Simulation summary

aqueous-phase Zr–O bond breaking by the OH⁻ anion in zirconium silicate modeled by the Zr(OSiH3)2(OH)-OSiH3 cluster, 3 further explicit waters, etchant at 1 mol/L, hydrolysis by ωB97M-V/SMD//B3LYP-D4 (remark: this method missed its lab check; the vibrations don't confirm a saddle; the metal has fewer neighbors than in many solids, so may react far more easily than its film; the metal may hold too few waters; ωB97M-V's barriers on metals are below measured ones; forms with a further bridge, which can be much lower, were left out) → gas-phase electronic component of the free-energy barrier at 25 °C 57.9 kJ/mol, continuum solvation contribution to the Gibbs energy of activation at 25 °C -4.6 kJ/mol, ΔZPVE term in ΔG‡ (25 °C) -2.2 kJ/mol, thermal enthalpy component of the free energy barrier at 25 °C -2.8 kJ/mol, entropy correction (-TΔS) to the Gibbs activation energy at 25 °C 5.3 kJ/mol
elementary step (CH3)3CNH2* → (CH3)3CNH* + H* on N(CH3)2-covered Mo(110) with 3.6 preadsorbed N(CH3)2 per nm², 1.12 nm² cell by harmonic transition-state theory on rev-vdW-DF2 (remark: this method missed its lab check on clean surfaces' barriers; the layer rearranges into a higher form than its reference, and a lower one may exist; may be too fast, as any rise to the separated fragments isn't counted) → log10 kf(200 °C) in s⁻¹ 6.5, log10 kf(300 °C) in s⁻¹ 7.6, log10 kf(400 °C) in s⁻¹ 8.4, log10 γ (reaction probability per gas-phase collision with the surface, no blocking by the layer, 300 °C) -9.1
2H-AlN, Cd_Al, charge +1, spin 1, about C1 symmetry, nucleus: Al with 4 N at 1.88 to 1.89 Å, 3.81 Å from the atom with the most spin by DD-PBE0 on HSE06 geometries (remark: rough, as it's sensitive to the k-mesh; the isotropic part lacks core polarization) → a_iso(²⁷Al) -9.62 MHz, axial part b of the aluminum-27 hyperfine interaction (A∥ = A_iso + 2b) 0.77 MHz
amorphous InGaO_x (In/Ga = 2/1), Ga atom (neighbours O at 1.82, 1.84 and 1.90 Å; H at 1.57 Å; nearest metal In at 3.04 Å; 1.57 Å from the defect) at an O vacancy holding one H (charge +1; as H on metal; the missing O was bonded to 2 In and 2 Ga; nearest metals In at 1.9 Å, Ga at 2.0 Å, In at 2.1 Å, Ga at 2.9 Å and Ga at 3.6 Å) by LAK on r2SCAN geometries (remark: such values missed their lab check; a learned potential made the glass; includes a lasting rearrangement of the glass) → ⁷¹Ga quadrupolar coupling constant C_Q 18.8 MHz, EFG asymmetry parameter η 0.31
C2H5 adsorbed on Ru(0001) precovered with 2.0 CH2CHCHCH2 per nm², 1.02 nm² cell by RPBE//rev-vdW-DF2 (remark: the same calculation in rev-vdW-DF2 missed its lab check on clean surfaces) → E_f (vs. CH4(g), H2(g)) 1.88 eV, adsorption energy penalty vs. the clean surface (positive = weaker binding) 0.25 eV
Ti2AlN (P63/mmc), O bound to the N vacancy, O next to 6 Ti by PBEsol on rescaled r2SCAN geometries (remark: not checked against measurements) → ZPE-uncorrected E_bind(O_i–vacancy) with attraction taken as positive 2.55 eV, trapping energy of interstitial oxygen at the vacancy (positive if trapping is favourable, including r2SCAN zero-point energy) 2.55 eV
LuSi (Cmcm), V_Lu-O_i associate by RPBE + defect scattering theory (remark: not checked against measurements; probably only metastable against splitting into two defects) → orientationally averaged specific residual resistivity (dilute limit) 65.5 μΩ cm per at.%
monoclinic HfO2 (P21/c), V_O-W_Hf associate, charge +2, spin 1, on the O site with 3 Hf at a mean 2.08 Å, about C1 symmetry, nucleus: O with 1 W at 2.17 Å and 3 Hf at 2.17 to 2.23 Å, 2.17 Å from the atom with the most spin by r2SCAN on HSE06 geometries (remark: in a test radical the isotropic part was over 25% off the all-electron value) → isotropic ¹⁷O hyperfine constant A_iso -7.07 MHz, uniaxial hyperfine constant b of the oxygen-17 nucleus (A∥ = a + 2b) -2.03 MHz
amorphous In-Ga-Zn oxide (In:Ga:Zn = 1:1:2), O atom (bonded to 1 Ga and 2 Zn; 3.80 Å from the defect) at interstitial H (charge +1; as a hydroxyl; nearest metals In at 2.7 Å, In at 2.8 Å, Zn at 2.9 Å, Zn at 2.9 Å and Ga at 3.1 Å) by HSE06 on r2SCAN geometries (remark: such values missed their lab check; a learned potential made the glass) → electric quadrupole coupling constant C_Q of the O-17 nucleus 3.04 MHz
SiHCl3* dissociation to SiHCl2* and Cl* on CH3-precovered (8.8 nm⁻²), Si-terminated C54-TiSi2(111), 1.36 nm² cell by harmonic transition-state theory on RPBE//rev-vdW-DF2 (remark: the surface itself rearranges; the layer rearranges into a higher form than its reference, and a lower one may exist; may include a further rebuilding of the surface; a lower path may have been missed; may be too fast, as any rise to the separated fragments isn't counted; the reactant is unbound in this method, so this means little) → log10 kf(200 °C) in s⁻¹ -19.9, log10 kf(300 °C) in s⁻¹ -14.3, log10 kf(400 °C) in s⁻¹ -10.4
α-quartz GeO2 (P3121), H_i-H_i associate, charge 0, atom: O with 2 Ge at 1.74 to 1.75 Å, 2.2 Å from the defect by HSE06 ΔSCF on r2SCAN geometries (remark: such values missed their lab check) → O 1s BE shift vs. pristine crystal -0.13 eV
reaction Ir(C2H4)2(acac)* + O* → Ir(CH3C(O)CHC(CH2)O)(C2H4)2* + OH* on Ir(100), acac: acetylacetonate by harmonic transition-state theory on r2SCAN+rVV10//rev-vdW-DF2 (remark: the same calculation in rev-vdW-DF2 missed its lab check on barriers; a bond is so stretched that an adsorbate may be little more than its pieces) → log10(k_rev/s⁻¹) at 300 °C, per site at unit coverages -2.7
aqueous [WO2(H3SiO4)2(OH)]⁻, distorted trigonal bipyramidal, singlet, ligand bound by 2 O, protonated at O ×6; ligand, in any protonation state: silicate by ωB97M-V/SMD//B3LYP-D4 with no outer waters → W charge in Knizia's intrinsic atomic orbital scheme 2.12 e, ⟨q_IAO(H3SiO4)⟩ per ligand -0.57 e, average oxo ligand charge (IAO) -0.76 e, partial charge on the hydroxide ligand from intrinsic atomic orbital analysis -0.45 e, IAO charge on the most positive H 0.431 e
Ni2Si (Pnma), free-standing [010] NW (diameter 0.81 nm), 18 atoms per repeat, as Ni12Si6, 300 K, current along the wire by PBEsol on rescaled r2SCAN geometries (remark: not checked against measurements; partly reconstructed from the ideal cut) → ballistic conductance 4.50 G₀, conductance per unit cross-section in the ballistic limit 0.673 ×10¹⁵ S/m², specific ballistic conductance (G/A) divided by its bulk value 1.02, σ/σ_bulk (same constant τ) 0.892
amorphous InGaO_x (In/Ga = 1/1), In atom (with a share of the trapped electrons; neighbours O at 2.07, 2.17, 2.32 and 2.45 Å; nearest metal Ga at 2.96 Å; 1.64 Å from the defect) at an O vacancy (charge 0; the missing O was bonded to 3 In and 1 Ga; nearest metals In at 1.6 Å, In at 2.0 Å, Ga at 2.4 Å, In at 2.4 Å and In at 3.7 Å) by r2SCAN ΔSCF (remark: not checked against measurements; a learned potential made the glass) → ΔEB(In 3d) with respect to the pristine-film In average -0.27 eV
SnF4 (001), reaction Sn* + en(g) → Sn(en)* (en = ethylenediamine) at a top Sn atom (originally bonded to 6 F), 1.65 nm² cell by RPBE//r2SCAN+rVV10 (remark: not checked against measurements) → ΔE_uptake of the ligand -1.71 eV
CF2 on Cl-functionalized α-cristobalite SiO2(101) (4.9 Cl per nm²), coverage 0.61 per nm², intact by r2SCAN+rVV10 (remark: at best metastable, as a reacted form is lower in r2SCAN+rVV10) → adsorbate net charge from Bader analysis -0.01 e, vacuum-level change caused by the adsorbate -0.08 eV
lone Ga ad-atom directly on GaAs(110), with no layer in between by transition-state theory on r2SCAN+rVV10 (remark: this method missed its lab check on barriers) → adatom hop rate per path along the easy diffusion direction at 25 °C 6.1e+09 s⁻¹, adatom hop rate per path along the easy diffusion direction at 100 °C 1.9e+10 s⁻¹, adatom hop rate per path along the easy diffusion direction at 250 °C 6.8e+10 s⁻¹
ligand redistribution AlH2(CH3)(g) + BH3(g) → AlH3(g) + BH2CH3(g) by ωB97M-V//ωB97X-D3(BJ) (remark: not checked against measurements) → 298 K reaction enthalpy -11.7 kJ/mol, reaction Gibbs energy ΔrG at 100 °C and 1 bar -10.6 kJ/mol, reaction Gibbs energy ΔrG at 200 °C and 1 bar -10.5 kJ/mol, reaction Gibbs energy ΔrG at 300 °C and 1 bar -10.5 kJ/mol, reaction Gibbs energy ΔrG at 400 °C and 1 bar -10.5 kJ/mol
pristine Si(001)(2×1), band of the Si-C stretch of CH3 bonded to Si (one mode per cell) at the reacting site after the step SiH3CH3(g) → SiH2CH3* + H* (at the two atoms of one dimer (bare Si and bare Si)), 2.4 nm² cell by rev-vdW-DF2 (remark: the product may have lower forms) → ν̃_harm 688 1/cm
HfZrO4 (Pc), Ta on Hf's site next to interstitial H, polar orthorhombic phase, Hf and Zr in alternate (001) planes, charge +1, spin 1/2, about C1 symmetry by DD-PBE0 on HSE06 geometries (remark: this charge is never the stable one) → total net spin on hydrogen atoms 0.02 electrons, total net spin on hafnium atoms 0.02 electrons, total net spin on oxygen atoms 0.22 electrons, total net spin on tantalum atoms 0.67 electrons, total net spin on zirconium atoms 0.07 electrons
the aqueous cleavage of the Si-N bond of SiF3-NHSi(NH2)3 (a cluster model of silicon nitride) by HF, 3 further explicit waters, etchant at 1 mol/L, associative path by B3LYP-D4/C-PCM (remark: this method missed its lab check; another path, with a much lower barrier, may be taken instead; ωB97M-V's Si-N barriers are far below those from measured etch rates) → increase in Gibbs energy at 25 °C across the pair of points setting the barrier in ωB97M-V 48.0 kJ/mol
bare Rh(111) surface, band of the C-O stretch of CO bonded to three Rh (one mode per cell) at the reacting site after the step Ni(CO)4 → Ni(CO)3* + CO*, 1.0 nm² cell by DFT (PBEsol) (remark: such values missed their lab check in r2SCAN+rVV10; the product may have lower forms) → ν̃_harm 1740 1/cm
NbB2 (P6/mmm), O bound to the Nb vacancy, O next to 2 B, including the vacancy's formation, O taken from H2O with release of H2, removed Nb referred to the pure element by DFT (r2SCAN) (remark: not checked against measurements; the real crystal is probably full of vacancies, unlike this ideal one) → solution energy E_sol excluding zero-point energy 4.25 eV, heat of solution with zero-point correction 4.06 eV